DFT results

TaP in I41md, neutral C interstitial, 36-atom cell, Ta-rich by r²SCAN (remark: doubtful) => defect formation enthalpy ΔHf 3.33 eV
BiSb3Se4Te2 in Cm, #8, isolated sheet, number of layers: 3 by r²SCAN+D3(BJ) (remark: doubtful) => electron affinity (EA) 4.72 eV
InGa3Se4, isolated sheet by r²SCAN+rVV10 (remark: doubtful) => electron affinity (EA) 3.99 eV
KCu2TaSe4 in Pm, #6, neutral antisite Cu on the Ta sublattice, vs. pure elements, 32 atoms/cell by PET-MAD-S 1.6 (machine-learned potential) => defect formation enthalpy ΔHf 4.53 eV
Ti9Sc2Al25 in Immm, #71, mid pair by HSE06 => density of states within about 0.4 eV of the Fermi energy 0.427 states/eV per atom
TaCrAlC, (10-10) slab, ≈8-Å-thick layer, indices in the ordered crystal's lattice basis by r²SCAN (remark: doubtful) => work function φ 4.29 eV
Sb2S3 in P21/c by HSE06+D3 => calculated smallest direct gap 2.589 eV [measured: Sb2S3 (Pnma): smallest direct gap 1.72 eV (single crystal, optical absorption)]
InAl2N2P in Cm by HSE06 => calculated largest energy gap near the Fermi level 0.989 eV, calculated energy gap between occupied and unoccupied states 0.989 eV
TaMo3Se7Te in P1, As substituting for Se (site 1 of 7), 1 in 14 by HSE06+D3(BJ) => density of states within about 0.4 eV of the Fermi energy 0.324 states/eV per atom
MgGeP2O8 in C2/m, #12, neutral Ge-site vacancy, 48-atom host supercell by HSE06 => calculated largest energy gap near the Fermi level 3.279 eV, calculated energy gap between occupied and unoccupied states 0.333 eV, total magnetization of the cell 4 Bohr magnetons, maximum local spin moment 0.678 Bohr magnetons
La2Pd6P, (0001) slab, ca. 11 Å thick, in the ordered crystal's own setting, outermost Pd sites occupied by Cu by HSE06 => calculated energy band gap 0.00 eV
Sn6Sb2TeSe3 in P-1, #2, S substituting for Se (site 2 of 2), 1/9 substitution by r²SCAN+rVV10+SOC (remark: doubtful: the cells may differ in a second way, such as a distortion that only some of them made, so their differences needn't come from the stated change) => density of states within about 0.4 eV of the Fermi energy 0.372 states/eV per atom
In5P3As2 in C2/m, Se substituting for P (site 2 of 2), 1 in 9 by r²SCAN-L (remark: doubtful: it includes the strain energy of another functional's geometry) => substitutional energy -1.29 eV
Zr2PtGe in P21/m, #11 by HISS => calculated energy band gap 0.00 eV
Ag3Cu2 in P4/nmm, #129, (101) surface, thickness t = 11.2 Å by AM05 (remark: doubtful: it includes the strain energy of another functional's geometry) => surface energy 1.45 J/m^2
TaAg4 in I4/m, #87 by SevenNet-0 (machine-learned potential) => cell volume per atom 17.9 Å^3/atom
In3Al2N2P3 in Imm2, #44, (010) surface, thickness t = 5.8 Å by PBEsol => ionization energy 4.78 eV
Y6In2N in Fm-3m, #225, (111) surface, thickness t = 22.1 Å by vdW-DF2 (remark: doubtful: it includes the strain energy of another functional's geometry) => surface energy 0.86 J/m^2
Pt3In2 in P63/mmc, Ga substituting for In (site 2 of 3), 1 in 16 by PBEsol => density of states within about 0.4 eV of the Fermi energy 0.215 states/eV per atom
CaY2Al9 in R-3m, #166, neutral antisite Y on the Ca sublattice, vs. pure elements, 48 atoms/cell by vdW-DF2 => defect formation enthalpy ΔHf -0.13 eV
Ti3VTe8 in R-3m, sheet, 2 layers by vdW-DF-cx => total magnetic moment per atom 0.11 μB/atom
NiAgCu2Al6 in Cm, (010) surface, 4.1 Å film by optPBE-vdW (remark: doubtful: it includes the strain energy of another functional's geometry) => surface energy 1.09 J/m^2
ZrS2Br2 in C2/m, #12 by rVV10 => VRH shear modulus G 11.82 GPa, VRH Young's modulus 30.38 GPa, Hill-averaged Poisson ratio 0.285
YIn3N4 in Pm-3m, C substituting for N (next to 6 In), 6.25% C by r²SCAN => unit-cell edge length a 4.742 Å, average distance from the dopant site to its 6 nearest neighbors 2.371 Å, ΔV_atom/V_atom 0.608 %
TiTa3Co8 in P-4m2, #115, neutral Ta-site vacancy (next to 12 Co and 4 Ta), vs. pure elements, 24 atoms/cell by r²SCAN => defect formation enthalpy ΔHf 2.39 eV
NaCdP in F-43m, #216 by PET-MAD-S 1.6 (machine-learned potential) => cell volume per atom 21.5 Å^3/atom
PdAl2 in Fm-3m, Ca substituting for Pd, 12.5% Ca by r²SCAN => unit-cell edge length a 6.071 Å, average distance from the dopant site to its 8 nearest neighbors 3.315 Å, ΔV_atom/V_atom 8.826 %
HfFe2Ge in Fm-3m, #225, (110) surface, thickness t = 4.2 Å by LDA+SOC (remark: doubtful: it includes the strain energy of another functional's geometry) => surface energy 2.23 J/m^2
Hf5Te4 in I4/m by HSEsol => density of states within about 0.4 eV of the Fermi energy 0.426 states/eV per atom
La2Pd6B in R-3m, #166, Al substituting for B, 1/4 substitution by PBEsol => density of states within about 0.4 eV of the Fermi energy 0.336 states/eV per atom
MgCd3O4 in Pmmm, #47 by HSE06 (remark: doubtful: it includes the strain energy of another functional's geometry) => formation energy per atom -1.43 eV atom⁻¹
ScBr2I in C2/m, #12, isolated sheet, 1L nanosheet by HSE06+D3 => ionization energy 7.50 eV